Simulation summary

trigonal Ti3TaGa2N2 (titanium tantalum gallium nitride) (P3m1, #156), (10-12) facet by r2SCAN meta-GGA -> surface formation energy 2.03 J/m^2
tetragonal BaMgSn2O6 (barium magnesium tin oxide) (P4/mmm, #123) by r2SCAN meta-GGA -> cell volume per atom 13.3 Å3/atom
tetragonal K2SrF4 (potassium strontium fluoride) (I-42d, #122) by HSE06 hybrid DFT -> calculated minimum direct energy gap 8.87 eV, calculated SOC-corrected band gap 8.85 eV
cubic intermetallic Ta2NbRe (Fm-3m, #225) by r2SCAN meta-GGA -> heat of formation -0.28 eV per atom
ordoñezite (zinc antimonate) by r2SCAN meta-GGA -> heat of formation -1.60 eV per atom
rhombohedral Tl3MnO6 (thallium manganese oxide) (R-3, #148) by HSE06 hybrid DFT -> heat of formation -0.86 eV per atom
monoclinic Ta2V2C3 (tantalum vanadium carbide) (C2/m, #12) by r2SCAN meta-GGA -> cell volume per atom 11.3 Å3/atom
orthorhombic arsenic pentasulfide (Fdd2, #43) by r2SCAN+rVV10 -> elastic shear modulus 9 GPa, Young's modulus (Y) 21 GPa